* zinc oxide [P6_3mc], lithium on a zinc site at an I2-type (0001) stacking fault, q = -1: r2SCAN Bader charge on Li at the site closest to the fault plane 0.89 e, d_min(Li–X) at the site nearest the fault plane, X = any neighboring atom 1.976 angstrom, net atomic charge of Li from Bader analysis, far from the fault 0.89 e, nearest-neighbor distance of Li far from the fault 1.974 angstrom